First-principles data

When the reaction O-H* + RuCpEt(CO)2 → O-Ru(C5H5)(CO)2* + C2H6 (RuCpEt(CO)2 = dicarbonyl(cyclopentadienyl)(ethyl)ruthenium) on TiN(111), with a full layer of O in the places of the next N, and H on one O in three (0.93 nm² cell, gas at 10 Pa) is calculated with transition-state theory on r2SCAN+rVV10 (remark: this method missed its lab check on sticking probabilities; with estimated vibrations), the log10 of the attempt frequency for reaction from the adsorbed state in s⁻¹ at 250 °C is 11.7 and the log10[k(250 °C)/s⁻¹] for the adsorbed precursor state reacting is -14.3.

We ran transition-state theory on r2SCAN+rVV10 on the reaction Ru(tmm)(CO)3 → C7H5O3Ru* + H* (by C-H scission; Ru(tmm)(CO)3 = tricarbonyl(trimethylenemethane)ruthenium) at a full inhibitor layer of acetylacetone (enol) (bound by Hacac → C5H7O2* + ½ H2; 2.5 per nm²) on clean Ru(0001) (supercell area 1.57 nm², p_gas = 10 Pa) (remark: not checked against measurements; with estimated vibrations) and found that its log10 of the attempt frequency for reaction from the adsorbed state in s⁻¹ at 250 °C is 12.5 and its log10[k(250 °C)/s⁻¹] for the adsorbed precursor state reacting is -3.8.

We ran transition-state theory on r2SCAN+rVV10 on the reaction [C7H17NO2Si]H* + MoO2Cl2 → [C7H17NO2Si]MoO2Cl* + HCl at a full inhibitor layer of (3-aminopropyl)triethoxysilane (bound by APTES + H* → SiC7H18NO2* + C2H6O; 1.4 per nm²) on amorphous SiO2 with 4.1 OH per nm² (1.45 nm² cell, gas at 10 Pa) (remark: not checked against measurements; one patch of a glass that a learned potential made; the slab has a lower form; with estimated vibrations) and found that its log10 of the attempt frequency for reaction from the adsorbed state in s⁻¹ at 400 °C is 14.5 and its log10[k(400 °C)/s⁻¹] for the adsorbed precursor state reacting is 5.1.

When the reaction SiMe3(NHSiMe3) → hmds* + H* (by N-H scission, opening one of the surface's Si-N bonds; SiMe3(NHSiMe3) = hexamethyldisilazane) on amorphous Si3N4 with 4.3 NH2 and 4.3 NH per nm² (1.16 nm² cell, gas at 10 Pa) is calculated with transition-state theory on r2SCAN+rVV10 (remark: this method missed its lab check on sticking probabilities; its edge-sharing tetrahedra may be unusually reactive; one patch of a glass that a learned potential made; the saddle covers only part of the step; the slab has a lower form; with estimated vibrations), the log10 of the attempt frequency for reaction from the adsorbed state in s⁻¹ at 250 °C is 9.8 and the log10[k(250 °C)/s⁻¹] for the adsorbed precursor state reacting is -9.3.

When the reaction Hf(NMe2)4 → C8H23HfN4* + H* (by C-H scission; Hf(NMe2)4 = tetrakis(dimethylamido)hafnium) at a full inhibitor layer of pyrrole (bound by pyrrole → C4H4N* + ½ H2; 4.7 per nm²), less one molecule per cell, on bare W(110) (1.48 nm² cell, gas at 10 Pa) is calculated with transition-state theory on r2SCAN+rVV10 (remark: not checked against measurements; with estimated vibrations), the log10 of the attempt frequency for reaction from the adsorbed state in s⁻¹ at 250 °C is 8.5 and the log10[k(250 °C)/s⁻¹] for the adsorbed precursor state reacting is 2.7.

When the reaction [C5H7O2]* + Hf(OtBu)4 → OtBu* + [C5H7O2]Hf(OtBu)3* (Hf(OtBu)4 = tetrakis(tert-butoxo)hafnium) at a full inhibitor layer of acetylacetone (enol) (bound by Hacac → C5H7O2* + ½ H2; 2.7 per nm²) on bare Cu(111) (1.48 nm² cell, gas at 10 Pa) is calculated with transition-state theory on r2SCAN+rVV10 (remark: not checked against measurements; from a constrained structure, not a true saddle; with estimated vibrations), the log10 of the attempt frequency for reaction from the adsorbed state in s⁻¹ at 250 °C is 12.7 and the log10[k(250 °C)/s⁻¹] for the adsorbed precursor state reacting is -0.6.

We ran transition-state theory on r2SCAN+rVV10 on the reaction O-[C6H11]* + MoCl5 → O-MoCl4* + [C6H11]Cl at a full inhibitor layer of 3-hexyne (bound by hexyne + H* → C6H11*; 2.5 per nm²), less one molecule per cell, on amorphous HfO2 with 6.7 OH per nm² (1.19 nm² cell, gas at 10 Pa) (remark: not checked against measurements; one patch of a glass that a learned potential made; with estimated vibrations) and found that its log10 of the attempt frequency for reaction from the adsorbed state in s⁻¹ at 400 °C is 12.9 and its log10[k(400 °C)/s⁻¹] for the adsorbed precursor state reacting is -2.7.

When the reaction O-[C3H9Si]* + Mo(NMe2)4 → O-Mo(NMe2)3* + [C3H9Si]NMe2 (Mo(NMe2)4 = tetrakis(dimethylamido)molybdenum) at a full inhibitor layer of (dimethylamino)trimethylsilane (bound by SiMe3(NMe2) + H* → SiC3H9* + C2H7N; 2.7 per nm²), less one molecule per cell, on a-Al2O3 with a surface OH coverage of 7.2 per nm² (supercell area 1.11 nm², p_gas = 10 Pa) is calculated with transition-state theory on r2SCAN+rVV10 (remark: not checked against measurements; an unconfirmed saddle; one patch of a glass that a learned potential made; the slab has a lower form; with estimated vibrations), the log10 of the attempt frequency for reaction from the adsorbed state in s⁻¹ at 250 °C is 10.2 and the log10[k(250 °C)/s⁻¹] for the adsorbed precursor state reacting is -8.8.

We ran transition-state theory on r2SCAN+rVV10 on the reaction [O]* + MoO2Cl2 → Cl* + [O]MoO2Cl* at a full inhibitor layer of pivalic acid (bound by tBuCOOH → C5H9O* + O* + ½ H2; 2.6 per nm²) on clean Mo(110) (supercell area 1.54 nm², p_gas = 10 Pa) (remark: not checked against measurements; from a constrained structure, not a true saddle; the top may be a constrained point on the way into the layer; with estimated vibrations) and found that its log10 of the attempt frequency for reaction from the adsorbed state in s⁻¹ at 400 °C is 12.2 and its log10[k(400 °C)/s⁻¹] for the adsorbed precursor state reacting is 10.6.